- SrMgAu2In2 [P-3m1]: SevenNet-0 (machine-learned potential) K0 50 GPa
- TiSb2Rh9 [P-3m1]: DFT (r2SCAN) theoretical density 11.44 g/cm^3, avg. NN distance rNN 2.714 Å, lattice constant a 5.504 Å, length of lattice vector c 6.738 Å, mean Sb-site bond distance (CN = 12) 2.761 Å
- Ag2Ga2SeSTe2 [C2]: WC directionally averaged hole effective mass (harmonic mean) 0.182 m₀
- rhombohedral BaTiO3 [R3m], at 15 GPa: DFT (r2SCAN) (remark: doubtful: two programs disagree under PBEsol) shortest center-to-vertex distance in the Ti coordination polyhedron 1.948 Å
- ScNiSn [F-43m]: DFT (r2SCAN) enthalpy of formation -0.66 eV atom⁻¹
- Y3GeTe2 [P-3m1]: DFT (PBEsol) C33 95.02 GPa, C44 55.11 GPa, Drude ħω_p (rms average over x, y and z) 3.931 eV, bare in-plane plasma frequency ωp,ab 3.928 eV, ħω_p,c 3.938 eV, direction-averaged ρλ 22.72 10⁻¹⁶ Ω m²
- Sr3Ca3GeO8 [C2/m]: hybrid DFT (HSE06) (remark: doubtful: it includes the strain energy of another functional's geometry) Ca6GeO8–Sr6GeO8 mixing energy (Fm-3m endmembers as reference) 30.79 meV/atom
- ZrNiGe [P-62m]: DFT (r2SCAN) enthalpy of formation -0.76 eV atom⁻¹
- CaReF6 [R-3m], lattice parameters set to SrReF6 values: DD-RSH-CAM magnetic moment per atom 0.38 μB per atom
- AgCu2AsS4 [I-42m]: MACE-MPA-0 (machine-learned potential) shear modulus (VRH average) 18.03 GPa, VRH-averaged elastic modulus E 48.82 GPa, C11 73.61 GPa, C12 51.94 GPa, C13 46.84 GPa, C33 65.30 GPa
- Hf2Sb [Fmmm]: optPBE-vdW average volume per atom 22.4 Å³/atom
- Ta2MoPd [P4/mmm]: EAM (force field) average volume per atom 17.1 Å³/atom